DFT results

Formula  Space group  Case  Functional  Result
Al6P5As  No. 21  -  DFT-r2SCAN  longest Al bond length in the first coordination shell 2.433 angstrom
FeIr2Rh  I-4m2  at 6 GPa  DFT-PBEsol  cell volume per atom 13.0 Å³/atom
Nb2Ba2O7  No. 12  -  DFT-PBEsol  harmonic mean of the directional hole effective masses 2.590 m0; isotropic shear modulus μ (Hill approximation) 15.46 GPa; modulus of elasticity (Hill average) 42.30 GPa; Hill-averaged Poisson ratio 0.368; isotropic aggregate VP 4.140 km/s
Al3Ga2IrSc3  No. 189  -  DFT-PBEsol  ΔHf -0.81 eV per atom